coincidence interface of Rh(111) with bcc Ta(110), matched at 6:5 surface cells, rotated by 19.5°, Ta strained by -0.4% and -2.4%
functional: r²SCAN+rVV10
remark: the same calculation in r2SCAN missed its lab check; an idealized interface
work of adhesion of the interface: 6.09 J m⁻²

(111)-oriented fcc Au/fcc Rh bimetallic interface, listed from the bottom up, matched at 13:16 surface cells, strained by up to 1.1%, each crystal's close-packed rows turned from the last one's by 14°
functional: r²SCAN
remark: this method missed its lab check; an idealized interface; it has moments that may be an artifact
W$_{adh}$, Rh on Au: 2.45 J m⁻²

the fcc Cu(111) / 4 atomic planes of CsCl-type RuAl(110) / fcc Cu(111) junction, listed from the bottom up, matched at 18:8:18 surface cells, strained by up to 1.6%, close-packed rows parallel, the two leads aligned
functional: PBEsol
remark: the same calculation in r2SCAN missed its lab check; an idealized interface
work of adhesion between the RuAl and the upper Cu: 3.33 J m⁻²

the coincidence interface of Ir(111) with bcc Ta(110), matched at 6:5 surface cells, rotated by 19.5°, Ta strained by 0.8% and -1.3%
functional: PBEsol
remark: the same calculation in r2SCAN missed its lab check; an idealized interface
work of adhesion of the interface: 5.75 J m⁻²

bcc-Mo(110)/B1-TaC(001)/bcc-Mo(110) trilayer with 4 atomic layers of TaC, listed from the bottom up, matched at 7:5:7 surface cells, strained by up to 0.8%, each crystal's close-packed rows turned from the last one's by 9° then 9°
functional: RPBE
remark: the same calculation in r2SCAN missed its lab check; an idealized interface
work of adhesion between the TaC and the upper Mo: 2.77 J m⁻²

the fcc Cu(111) / 11 atomic planes of Ta-terminated rock-salt TaN(111) / fcc Cu(111) junction, listed from the bottom up, matched at 13:9:13 surface cells, strained by up to 1.5%, each crystal's close-packed rows turned from the last one's by 14° then 14°, the two leads aligned
functional: PBEsol
remark: the same calculation in r2SCAN missed its lab check; an idealized interface; a lower structure may exist
work of adhesion between the TaN and the upper Cu: 4.28 J m⁻²

ZrN(001)/Ir(111) (rock-salt/fcc) heterostructure, listed from the bottom up, matched at 3:5 surface cells, strained by up to 1.3%, each crystal's close-packed rows turned from the last one's by 14°
functional: RPBE
remark: the same calculation in r2SCAN missed its lab check; an idealized interface
W$_{adh}$ for ZrN (bottom)/Ir (top): 2.25 J m⁻²

hcp Ru(0001)/Os$_2$Al$_3$-type Ru$_2$Al$_3$(110) interface, listed from the bottom up, matched at 15:3 surface cells, strained by up to 1.8%, each crystal's close-packed rows turned from the last one's by 25°
functional: PBEsol
remark: the same calculation in r2SCAN missed its lab check; an idealized interface
work of adhesion of Ru$_2$Al$_3$ on Ru: 4.31 J m⁻²

bcc Mo(110) / L12 Al3Li(111) junction, listed from the bottom up, matched at 12:3 surface cells, strained by up to 2.5%, close-packed rows parallel
functional: r²SCAN
remark: this method missed its lab check; an idealized interface
work of adhesion of Al$_3$Li on Mo: 3.64 J m⁻²

fcc Cu(111) / D023 Al3Zr(114) junction, listed from the bottom up, matched at 22:2 surface cells, strained by up to 2.1%, each crystal's close-packed rows turned from the last one's by 7°
functional: r²SCAN
remark: this method missed its lab check; an idealized interface
work of adhesion of Al$_3$Zr on Cu: 2.69 J m⁻²

the fcc Rh(111) / 4 atomic planes of CsCl-type NiAl(110) / fcc Rh(111) junction, listed from the bottom up, matched at 13:7:13 surface cells, strained by up to 1%, close-packed rows parallel, the two leads twinned
functional: RPBE
remark: the same calculation in r2SCAN missed its lab check; an idealized interface
work of adhesion between the NiAl and the upper Rh: 3.41 J m⁻²

fcc Cu(111) / Al-terminated θ-CuAl2(110) junction, listed from the bottom up, matched at 4:1 surface cells, strained by up to 2.7%, each crystal's close-packed rows turned from the last one's by 28°
functional: PBEsol
remark: the same calculation in r2SCAN missed its lab check; an idealized interface
work of adhesion of CuAl$_2$ on Cu: 2.59 J m⁻²

bcc Mo(110) / 6 atomic planes of Ta-terminated anti-CdI2-type Ta2N(0001) / bcc Mo(110) junction, listed from the bottom up, matched at 9:8:9 surface cells, strained by up to 2.5%, close-packed rows parallel
functional: PBEsol
remark: the same calculation in r2SCAN missed its lab check; an idealized interface
work of adhesion between the Ta$_2$N and the upper Mo: 5.87 J m⁻²

rock-salt ZrN(001) / hcp Ru(0001) junction, listed from the bottom up, matched at 3:5 surface cells, strained by up to 1.1%, each crystal's close-packed rows turned from the last one's by 14°
functional: RPBE
remark: the same calculation in r2SCAN missed its lab check; an idealized interface
W$_{adh}$ for ZrN (bottom)/Ru (top): 1.76 J m⁻²

hcp Ru(0001) / R-3m CaSi2(11-20) junction, listed from the bottom up, matched at 32:3 surface cells, strained by up to 1.1%, each crystal's close-packed rows turned from the last one's by 16°
functional: PBEsol
remark: the same calculation in r2SCAN missed its lab check; an idealized interface; a lower structure may exist
work of adhesion of CaSi$_2$ on Ru: 3.37 J m⁻²

coincidence interface of Mo(110) with bcc Ta(110), matched at 9:8 surface cells, rotated by 19.5°, Ta strained by 1.1% and 1.1%
functional: PBEsol
remark: the same calculation in r2SCAN missed its lab check; an idealized interface; a lower structure may exist; an atom of the conductor has entered the other material
work of adhesion of the interface: 5.13 J m⁻²
work of separation with each face keeping its interfacial atoms: 5.44 J m⁻²

hcp Ru(0001)–bcc Mo(110) contact, listed from the bottom up, matched at 15:14 surface cells, strained by up to 1.4%, each crystal's close-packed rows turned from the last one's by 11°
functional: r²SCAN
remark: this method missed its lab check; an idealized interface
W$_{adh}$, Mo on Ru: 5.00 J m⁻²

coincidence interface of tetragonal MoSi2(110) with two sheets of graphene, matched at 4:13 surface cells, rotated by 13.9°, graphene strained by 2.1% and 1.8%
functional: RPBE+D4
remark: the same calculation in r2SCAN missed its lab check; an idealized interface
work of adhesion of the interface: 0.59 J m⁻²

6 atomic planes of cubic (rock-salt) TiN(001) sandwiched between two fcc Ir(111) electrodes, listed from the bottom up, matched at 16:11:16 surface cells, strained by up to 2.4%, each crystal's close-packed rows turned from the last one's by 4° then 4°, the two leads twinned
functional: PBEsol
remark: the same calculation in r2SCAN missed its lab check; an idealized interface
work of adhesion between the TiN and the upper Ir: 2.23 J m⁻²

L12 Al3Sc(111) / Si-terminated fluorite CoSi2(111) junction, listed from the bottom up, matched at 3:7 surface cells, strained by up to 0.3%, each crystal's close-packed rows turned from the last one's by 11°
functional: r²SCAN
remark: this method missed its lab check; an idealized interface
CoSi$_2$-on-Al$_3$Sc work of adhesion: 2.31 J m⁻²

CsCl-type RhAl(110) / one sheet of graphene / CsCl-type RhAl(110) junction, listed from the bottom up, matched at 5:12:5 surface cells, strained by up to 0.6%, each crystal's close-packed rows turned from the last one's by 5° then 5°, taking the sheet's zigzag rows
functional: rev-vdW-DF2
remark: the same calculation in r2SCAN missed its lab check; an idealized interface
work of adhesion (between the graphene and the upper RhAl): 0.38 J/m²

the C40 NbSi2(0001) / 7 atomic planes of N-terminated rock-salt TiN(111) / C40 NbSi2(0001) junction, listed from the bottom up, matched at 3:7:3 surface cells, strained by up to 3.3%, each crystal's close-packed rows turned from the last one's by 17° then 17°
functional: r²SCAN
remark: this method missed its lab check; an idealized interface
work of adhesion between TiN and upper NbSi$_2$: 2.65 J m⁻²

coincidence interface of Mo(110) with Ti-terminated TiN(111), matched at 14:13 surface cells, rotated by 0.8°, TiN strained by 0.2% and -2.7%
functional: RPBE
remark: the same calculation in r2SCAN missed its lab check; an idealized interface
work of adhesion of the interface: 4.44 J m⁻²

fcc Cu(001) / Si-terminated C11b MoSi2(001) junction, listed from the bottom up, matched at 8:5 surface cells, strained by up to 0.1%, each crystal's close-packed rows turned from the last one's by 18°
functional: RPBE
remark: the same calculation in r2SCAN missed its lab check; an idealized interface
work of adhesion of MoSi$_2$ on Cu: 2.26 J m⁻²

coincidence interface of Cu(111) with N-terminated wurtzite AlN(000-1), matched at 13:9 surface cells, rotated by 13.9°, AlN strained by -2.2% and -2.2%
functional: r²SCAN+rVV10
remark: the same calculation in r2SCAN missed its lab check; an idealized interface; the clean interface may be only metastable
work of adhesion of the interface: 3.78 J m⁻²
work of separation with each face keeping its interfacial atoms: 4.54 J m⁻²

bcc Mo(110) / fluorite PtAl2(110) junction, listed from the bottom up, matched at 14:4 surface cells, strained by up to 2.5%, each crystal's close-packed rows turned from the last one's by 14°
functional: RPBE
remark: the same calculation in r2SCAN missed its lab check; an idealized interface
work of adhesion of PtAl$_2$ on Mo: 2.77 J m⁻²

hcp Ru(0001)/CsCl-type RuSi(110) interface, listed from the bottom up, matched at 15:8 surface cells, strained by up to 0.8%, close-packed rows parallel
functional: PBEsol
remark: the same calculation in r2SCAN missed its lab check; an idealized interface
work of adhesion of RuSi on Ru: 4.42 J m⁻²

fcc Rh(111) / Pd3Si-terminated Fe2P-type Pd2Si(0001) junction, listed from the bottom up, matched at 16:3 surface cells, strained by up to 2.1%, each crystal's close-packed rows turned from the last one's by 21°
functional: r²SCAN
remark: this method missed its lab check; an idealized interface; it has moments that may be an artifact; a lower structure may exist
work of adhesion of Pd$_2$Si on Rh: 3.11 J m⁻²

C54 TiSi2(001) / 4 atomic planes of hcp Ru(0001) / C54 TiSi2(001) junction, listed from the bottom up, matched at 1:3:1 surface cells, strained by up to 1.4%, close-packed rows parallel, with a the shortest axis and c the longest
functional: RPBE
remark: the same calculation in r2SCAN missed its lab check; an idealized interface
W$_{adh}$ between Ru and the upper TiSi$_2$ slab: 4.21 J m⁻²

the MnP-type PtSi(010) / 4 atomic planes of hcp Ru(0001) / MnP-type PtSi(010) junction, listed from the bottom up, matched at 3:16:3 surface cells, strained by up to 3.1%, each crystal's close-packed rows turned from the last one's by 8° then 8°
functional: RPBE
remark: the same calculation in r2SCAN missed its lab check; an idealized interface; a lower structure may exist
W$_{adh}$ between Ru and the upper PtSi slab: 2.79 J m⁻²

Mo2N (fcc metal with ordered N in half of its octahedral holes)(001) / fcc Ir(111) junction, listed from the bottom up, matched at 6:17 surface cells, strained by up to 1.6%, each crystal's close-packed rows turned from the last one's by 4°
functional: RPBE
remark: the same calculation in r2SCAN missed its lab check; an idealized interface; a lower structure may exist
W$_{adh}$ for Mo$_2$N (bottom)/Ir (top): 2.94 J m⁻²

the bcc Mo(001) / fcc Ir(001) junction, listed from the bottom up, matched at 10:13 surface cells, strained by up to 0.8%, each crystal's close-packed rows turned from the last one's by 15°
functional: PBEsol
remark: the same calculation in r2SCAN missed its lab check; an idealized interface
W$_{adh}$, Ir on Mo: 5.24 J m⁻²